Computed values

Crystal; Space group; Case; experiment; Functional; Remark; Formation enthalpy [eV per atom]
In2GaP3; I-4m2; -; -; PBE+D3(BJ); doubtful: it includes the strain energy of another functional's geometry; -0.3
Sc₂In₂AlN₅; Imm2, orthorhombic; -; -; DFT-PBE; -; -0.8
Nb₃B₂; P4/mbm, tetragonal; -; -; DFT-PBEsol; -; -0.7
TiMoSi4; F222; -; -; DFT (LDA); -; -0.6
YInSc₄AlN₇; Imm2, orthorhombic; -; -; SCAN; doubtful: it includes the strain energy of another functional's geometry; -1.6
Zr2S2SeTe; Pm; -; -; DFT (LDA); doubtful: it includes the strain energy of another functional's geometry; -1.4
MgCdZn₂Ge₂O₈; Imm2, orthorhombic; -; -; DFT-r2SCAN; doubtful: it includes the strain energy of another functional's geometry; -1.9
ZrSeTe; P3m1, trigonal; 2D sheet, 1 layer; -; SevenNet-0 (machine-learned potential); doubtful: it includes the strain energy of another functional's geometry; -1.1
Mg₅Zn₂O₇; C2/m, monoclinic; -; -; DFT-PBEsol; -; -2.4
Ga3Al3Sb3Bi2As; Cm; -; -; PET-MAD-S 1.6 (machine-learned potential); -; -0.2
wurtzite CuCl; P6₃mc, hexagonal; -; CuCl (nantokite, F-43m): formation enthalpy = -137.2 kJ/mol (298 K); DFT (LDA); -; -0.6
Ir2PdCuB2; Cc; -; -; DFT (LDA); doubtful: it includes the strain energy of another functional's geometry; -0.2